strontianite (strontium carbonate), hole-type charge carriers | r2SCAN with spin–orbit coupling | (PF/τ)_max (300 K): 18 ×10¹⁰ W/(m K² s) | (PF/τ)_max (600 K): 30 ×10¹⁰ W/(m K² s) | (PF/τ)_max (900 K): 36 ×10¹⁰ W/(m K² s)
chalcopyrite BeSnAs2 | r²SCAN | band center of the strongest IR absorption: 483 1/cm | intensity of the strongest IR band: 343 km/mol | sum of infrared (IR) band intensities: 885 km/mol | frequency of the highest polar LO mode: 526 1/cm
Al2 Ge1 Te1 (I-42d), electron carriers | HSE06 with spin–orbit coupling | Seebeck coefficient (1e+18 cm⁻³ doping, 600 K): -574 μV/K | Seebeck coefficient (1e+19 cm⁻³ doping, 600 K): -377 μV/K | Seebeck coefficient (1e+20 cm⁻³ doping, 600 K): -191 μV/K | Seebeck coefficient (1e+21 cm⁻³ doping, 600 K): -69 μV/K
B2 Bi1 O6 Sc1 (R-3) | r²SCAN | high-frequency dielectric constant: 4.13 | lattice contribution to the static dielectric constant: 15.9 | index of refraction (n): 2.03 | n_max − n_min: 0.104 | reflectance in the transparent region below the gap: 0.116 | αel: 13.9 Å³ per formula unit